Compound; Symmetry; Theory; Lowest Γ-point phonon frequency excluding acoustic modes (imaginary reported as negative) [1/cm]
FeTlAl; I4mm; PET-OMat-S (machine-learned potential); 70.81